{"compound": "YPd6Ge4", "space_group": "P-6m2", "method": "r2SCAN", "imaginary dielectric function ε_2 (interband only) at 3 eV": 11, "imaginary dielectric function ε_2 (interband only) at 5 eV": 7.8}
{"compound": "V2CuGa", "space_group": "Pmmm", "method": "r2SCAN", "imaginary dielectric function ε_2 (interband only) at 0.5 eV": 37, "imaginary dielectric function ε_2 (interband only) at 0.75 eV": 23, "imaginary dielectric function ε_2 (interband only) at 1 eV": 18, "imaginary dielectric function ε_2 (interband only) at 1.25 eV": 18, "imaginary dielectric function ε_2 (interband only) at 1.5 eV": 20, "imaginary dielectric function ε_2 (interband only) at 2 eV": 26}
{"compound": "HfPdGa2", "space_group": "P4/mmm", "method": "r2SCAN", "imaginary dielectric function ε_2 (interband only) at 3 eV": 15, "imaginary dielectric function ε_2 (interband only) at 5 eV": 9.9}
{"compound": "CaMg4Zn2", "space_group": "Cmmm", "method": "r2SCAN", "imaginary dielectric function ε_2 (interband only) at 3 eV": 5.7, "imaginary dielectric function ε_2 (interband only) at 5 eV": 1.8}
{"compound": "Ag8Ga6Sn", "space_group": "R-3", "method": "r2SCAN", "imaginary dielectric function ε_2 (interband only) at 0.5 eV": 152, "imaginary dielectric function ε_2 (interband only) at 0.75 eV": 88, "imaginary dielectric function ε_2 (interband only) at 1 eV": 59, "imaginary dielectric function ε_2 (interband only) at 1.25 eV": 42, "imaginary dielectric function ε_2 (interband only) at 1.5 eV": 32, "imaginary dielectric function ε_2 (interband only) at 2 eV": 19}
{"compound": "CaZrCo4P4", "space_group": "P4/mmm", "method": "r2SCAN", "imaginary dielectric function ε_2 (interband only) at 3 eV": 12, "imaginary dielectric function ε_2 (interband only) at 5 eV": 9.7}
{"compound": "YMoRu", "space_group": "Imma", "method": "r2SCAN", "imaginary dielectric function ε_2 (interband only) at 3 eV": 16, "imaginary dielectric function ε_2 (interband only) at 5 eV": 8.7}
{"compound": "BaZn6Al2", "space_group": "P4/mmm", "method": "r2SCAN", "imaginary dielectric function ε_2 (interband only) at 3 eV": 13, "imaginary dielectric function ε_2 (interband only) at 5 eV": 3.2}
{"compound": "Ca2Cu2Zn", "space_group": "C2/c", "method": "r2SCAN", "imaginary dielectric function ε_2 (interband only) at 0.5 eV": 120, "imaginary dielectric function ε_2 (interband only) at 0.75 eV": 65, "imaginary dielectric function ε_2 (interband only) at 1 eV": 41, "imaginary dielectric function ε_2 (interband only) at 1.25 eV": 25, "imaginary dielectric function ε_2 (interband only) at 1.5 eV": 15, "imaginary dielectric function ε_2 (interband only) at 2 eV": 9.9}
{"compound": "Ti2Pd2Sn", "space_group": "R-3m", "method": "r2SCAN", "imaginary dielectric function ε_2 (interband only) at 0.5 eV": 38, "imaginary dielectric function ε_2 (interband only) at 0.75 eV": 31, "imaginary dielectric function ε_2 (interband only) at 1 eV": 31, "imaginary dielectric function ε_2 (interband only) at 1.25 eV": 26, "imaginary dielectric function ε_2 (interband only) at 1.5 eV": 24, "imaginary dielectric function ε_2 (interband only) at 2 eV": 26}
{"compound": "Ag2CuAlTe4", "space_group": "I-4", "method": "r²SCAN+rVV10", "imaginary dielectric function ε_2 (interband only) at 3 eV": 1.1, "imaginary dielectric function ε_2 (interband only) at 5 eV": 10}
{"compound": "ScPtGaSi", "space_group": "Cmc21", "method": "r2SCAN", "imaginary dielectric function ε_2 (interband only) at 3 eV": 17, "imaginary dielectric function ε_2 (interband only) at 5 eV": 11}